| compound | case | functional | remark | Bader charge on the reacting Zn atom in the transition state [e] | Bader charge on the reacting O atom in the transition state [e] | Bader charge on the reacting Mo atom in the transition state [e] | Bader charge on the reacting F atom in the transition state [e] |
|---|---|---|---|---|---|---|---|
| hydroxylated wurtzite ZnO(0001), with 5.6 bridging OH per nm² | reaction MoF6 → MoF5* + F*, 1.08 nm² cell | r²SCAN+rVV10 | other bonds change too; the polar slab has an unscreened field | 1.37 | -0.90 | 3.08 | -0.78 |